Sn2BiSbS5 [Cmc21, #36] (on the lattice of Sn2BiSbSe5) was studied in LDA, where its theoretical Eg equals 0.32 eV.